Q: What does PET-OMat-S (machine-learned potential) give for a neutral silicon-on-germanium antisite (next to 7 Ge, 2 Si, 2 Ti and 3 W) in Ge3 Si1 Ti1 W1 (C2) (pure-element reservoirs, 36-atom supercell)?
A: The formation enthalpy is -0.37 eV.

Task: estimate the HSE06 result for Pb substituting for Al (next to 10 Al and 2 Ta) in TaAl7 (Fm-3m) (1 in 56).
Answer: D(E) averaged from about 0.4 eV below to about 0.4 eV above E_F 0.449 states/eV per atom

Task: estimate the GFN1-xTB (tight binding) result for C1 Ge2 Si5 (Cm).
Answer: D(E) averaged from about 0.4 eV below to about 0.4 eV above E_F 0.077 states/eV per atom

Q: What does DD-r2SCANH give for La3GaO6 (Cmc21)?
A: The calculated largest gap near E_F is 6.535 eV and the calculated HOMO-LUMO gap is 6.535 eV.

Task: estimate the PBEsol result for Ba2 In1 Pt2 (C2/c).
Answer: D(E) averaged from about 0.2 eV below to about 0.2 eV above E_F 0.426 states/eV per atom

Q: What does PBEsol give for Ag1 O2 P1 S2 Zn1 (C2)?
A: The mean atomic volume is 17.4 A^3/atom.

Task: estimate the HSE06 result for Na2ZnSnS4 (I-42m).
Answer: calculated energy gap 2.60 eV
Experiment gives Na2ZnSnS4 (tetragonal, I-4) a band gap of 3.1 eV.

Q: What does r2SCAN give for Ca6 Hf1 O8 (Fm-3m)?
A: The mean atomic volume is 14.5 A^3/atom.

Task: estimate the r2SCAN result for a lead-for-nickel substitution in Hf1 Ni2 Si2 (I4/mmm) (10% Pb substitution).
Answer: cell parameter a 3.764 Å, length of lattice vector c 9.882 Å, doped-site bond distance d_avg, averaged over the 4 nearest neighbours 2.563 Å and volumetric strain based on volume per atom 4.904 %

Task: estimate the HSE06+D3 result for a 2D form of Cd2 Cl6 Mg1 (C2/m) (3L).
Answer: average nearest-neighbor distance ⟨d_NN⟩ 2.567 Å, height difference Δz between the highest and lowest atoms 14.75 Å and mean layer spacing 5.920 Å

Task: estimate the HSE06+D3(BJ) result for Hf1 Se3 Te1 V1 (Pm).
Answer: calculated energy gap 0.00 eV

Task: estimate the HSE12 result for the (110) surface of In2AlP3 (Cmc21) (11.9 Å film).
Answer: calculated energy gap 2.64 eV